Calculated properties

When an O atom (in CrHO3; bonded to H and Cr; accepting an H bond from O, donating an H bond to O) of the adsorbed product of the step O-CrO2Cl* + H2O → O-CrO2(OH)* + HCl (earlier: CrO2Cl2 binds at O-H and loses Cl as HCl) on α-cristobalite SiO2(101) with 4.9 single silanols per nm² (coverage 0.61 per nm²) is calculated with PBEsol ΔSCF on r2SCAN+rVV10 geometries (remark: its lab check passed, but had no case like this; the product may have lower forms; less sure, as electrons probably drifted into a level that the hole pulls down), the O 1s binding energy (referenced to the vacuum level of the adsorbate-free surface, calibrated to one measured line) is 537.85 eV and the E_B(O 1s) − E_B(substrate O 1s) is -0.09 eV. When a CN overlayer on Al-terminated D023-ZrAl3(110) (1.47 nm² cell) is calculated with r2SCAN+rVV10//rev-vdW-DF2 (remark: not checked against measurements; the surface itself rearranges; at best metastable in rev-vdW-DF2; may be far too high, as forms that rebuild the surface were set aside), the coverage-dependent average formation energy per adsorbate, θ = 10.2 nm⁻², relative to CH4, NH3 and H2 in the gas phase is 2.50 eV. We ran PBEsol on HSE06 geometries on Si on Hf's site next to interstitial O in HfZrO4 (Pc) (polar orthorhombic phase, Hf and Zr in alternate (001) planes, charge +1, spin 1/2, about C1 symmetry, nucleus: O with 1 O at 1.31 Å and 1 Si at 1.83 Å, part of the defect and with the most spin) (remark: this charge is never the stable one) and found that its ¹⁷O Fermi contact term is -25.1 MHz, its uniaxial hyperfine constant b of the oxygen-17 nucleus (A∥ = a + 2b) is -82.0 MHz, its C_Q(¹⁷O) is 11.2 MHz and its Voronoi atomic spin population ρ is 0.465 electrons. We ran rev-vdW-DF2 on the band of the symmetric Si-C stretch of CH3 bonded to Ru and Si (one mode per cell) at the reacting site before the step SiMe3* → SiMe2* + Me* (earlier: SiMe3(NMe2) dissociates at its bond to NMe2) on clean Ru(0001) surface (1.0 nm² cell) (remark: not checked against measurements) and found that its absolute IR intensity A per cell (E-field perpendicular to the surface) is 0.9 km/mol. When one impact of a neutral 25 eV Ar atom on β-phase Si3N4(0001) with F at 6.0 per nm² and NH at 6.0 per nm² (incident along the normal, aimed at a point 0.1 Å from the highest Si atom, on a line that passes 0.93 Å from F 1.1 Å above the top and 0.10 Å from Si 0.1 Å below the top, slab at 0 K, at the moment of the greatest force on the projectile) is calculated with RPBE on r2SCAN geometries (remark: not checked against measurements; one trajectory, not a mean), the PE vs. resting slab + distant projectile is 7.22 eV. When the step SiH3CH3* → CH3* + SiH3* on the (100) surface of CoSi, Co/Si-terminated, precovered with 0.6 iPr-dad per nm² (1.56 nm² cell, iPr-dad: 1,4-diisopropyl-1,4-diazabutadiene) is calculated with RPBE//rev-vdW-DF2 (remark: not checked against measurements; an adsorbed state may be short-lived; it may split as it lands), the reaction energy E_rxn, non-interacting separate adsorbates is 0.08 eV. When an aluminum dopant on a tin site next to an indium dopant on a tin site in cassiterite (SnO2) (charge -1, spin 1/2, about Cs symmetry, nucleus: O with 1 Al at 2.06 Å, 1 Sn at 2.18 Å and 1 In at 2.31 Å, with the most spin) is calculated with PBEsol on HSE06 geometries, the ¹⁷O Fermi contact term is -21.6 MHz, the uniaxial hyperfine constant b of the oxygen-17 nucleus (A∥ = a + 2b) is -80.3 MHz, the C_Q(¹⁷O) is -5.72 MHz and the Voronoi atomic spin population ρ is 0.560 electrons. We ran r2SCAN+rVV10 on a shorted capacitor of wurtzite Zn0.67Mg0.33O (0001) between Al-ended CoAl(001) electrodes (8 cation planes thick, ordered alloy with zigzag chains of the rarer cation, CsCl-type CoAl strained to fit the film, single domain, at the interface that the polarization points away from) (remark: not checked against measurements; an interface reacted) and found that its number of contacts from film Mg to electrode Al, normalized by interface area is 8.6 per nm², its shortest contact distance between film Mg and electrode Al atoms is 3.01 Å and its mean contact distance d(Mg_film–Al_electrode) is 3.08 Å. When the band of the rock of CH3 bonded to Si (mixed with the bend of OH bonded to two Al; the highest in wavenumber of 3 such; 2 modes per cell) at the reacting site before the step O-SiMe3* + Al2Me6 → O-Al2Me5* + SiMe4 (earlier: SiMe3(NMe2) binds at O-H and loses NMe2 as HNMe2) on (0001)-oriented α-Al2O3 with a hydroxylated surface (15.3 bridging OH sites/nm²) (1.4 nm² cell) is calculated with PBEsol (remark: not checked against measurements; rough, from few k-points), the IR intensity per cell summed over both in-plane directions is 210 km/mol. We ran rev-vdW-DF2 on r2SCAN+rVV10 geometries on one triplet O2 molecule in a-Al3O3N (at one cell's lowest site, centred 2.13 Å from the nearest atom of the undisturbed glass, closest contact O to Al 2.28 Å) (remark: not checked against measurements; a learned potential made the glass; bonds of the glass change; the search can miss sites where the gas takes an electron or reacts; the gas is partly an ion, which semilocal DFT favours) and found that its solution energy E_sol (gas-phase reference, negative = bound) is 1.29 eV. When Be on Ga's site next to a vacancy of Ga in wurtzite GaN (P63mc) (charge -2, spin 1, about C1 symmetry, nucleus: Be with 4 N at 1.76 to 1.82 Å, part of the defect, 1.76 Å from the atom with the most spin) is calculated with PBEsol on HSE06 geometries, the isotropic hyperfine coupling constant for ⁹Be is 1.81 MHz, the dipolar hyperfine coupling constant T of ⁹Be (A∥ = a_iso + 2T) is -0.50 MHz, the ⁹Be quadrupole coupling constant is 0.19 MHz and the Voronoi atomic spin population ρ is -0.002 electrons. When a Zn atom (neighbours O at 1.92, 1.99 and 2.00 Å; H at 1.75 Å; nearest metal Zn at 3.02 Å; 1.75 Å from the defect) at an O vacancy holding two H (charge 0; as two H on metals; the missing O was bonded to 1 In and 3 Zn; nearest metals Zn at 1.9 Å, Zn at 2.0 Å, In at 2.1 Å, Zn at 2.7 Å and Zn at 2.9 Å) in amorphous In-Zn oxide (In:Zn = 1:2) is calculated with r²SCAN (remark: not checked against measurements; a learned potential made the glass; with the core hole its sign may differ), the initial-state contribution to the Zn 1s binding energy shift from the average over Zn atoms in the defect-free film is 0.95 eV and the initial-state Zn 1s core-level binding energy shift relative to the same atom in the defect-free structure is 0.65 eV. We ran r²SCAN on the 10 O atoms (those within 4 Å of the defect) at an O vacancy (charge +2; the missing O was bonded to 2 Ga and 1 Zn; nearest metals Ga at 2.7 Å, Ga at 3.2 Å, Ga at 3.3 Å, Zn at 3.4 Å and Ga at 3.5 Å) in amorphous Ga-Zn-O with Ga:Zn = 1:1 (remark: not checked against measurements; a learned potential made the glass; includes a lasting rearrangement of the glass; without the cell's charged background, about 0.2 eV higher per unit of positive charge) and found that its initial-state ⟨E_B(defect) − E_B(no defect)⟩ for the O 1s level of the same atoms is -0.02 eV. When a Zn atom (neighbours O at 1.91, 1.94, 2.02 and 2.12 Å; nearest metal Ga at 2.81 Å; 6.9 Å from the defect) at an O vacancy holding one H (charge 0; as H on metal; the missing O was bonded to 1 Ga and 2 Zn; nearest metals Ga at 1.7 Å, Zn at 2.8 Å, Zn at 2.8 Å, In at 3.0 Å and In at 3.6 Å) in low-density amorphous structure of InGaZnO4 at 4.75 grams per cubic centimetre is calculated with HSE06 on r2SCAN geometries (remark: not checked against measurements; a learned potential made the glass; the isotropic part lacks core polarization; this form is never the stable one in HSE06), the isotropic ⁶⁷Zn hyperfine coupling constant is 17.3 MHz, the smallest-magnitude principal component of the zinc-67 hyperfine interaction is 16.0 MHz, the intermediate-magnitude principal value of the ⁶⁷Zn hyperfine tensor is 16.6 MHz and the ⁶⁷Zn hyperfine tensor eigenvalue of greatest magnitude is 19.2 MHz. We ran r2SCAN+rVV10//rev-vdW-DF2 on the sublimation 1/2 Al2(CH2SiMe3)4(dmae)2(s) → AlC12H32NOSi2(g) (CH2SiMe3 has SMILES C[Si](C)(C)[CH2-]) (molecular crystal, space group C2/c, 2 formula units per primitive cell, hypothetical packing copied from the In analogue) (remark: the same calculation in rev-vdW-DF2 missed its lab check on differences between like compounds) and found that its vibrationless sublimation energy Δ_subE at 0 K is 152.4 kJ mol⁻¹ and its ΔH_sub(298 K) estimated as ΔE_static − 2RT is 147.5 kJ mol⁻¹. We ran r²SCAN on Mo substituting for Al at the coincidence interface of Al3Sc(111) with Ru(0001) (one solute atom per 0.87 nm², matched at 3:13 surface cells, rotated by 16.1°, Ru strained by 2.7% and 2.7%) (remark: not checked against measurements; an idealized interface, with no sites tried inside the Ru) and found that its minimum segregation energy over all sites, relative to a substitutional site in bulk Al3Sc (negative if bound) is -0.18 eV.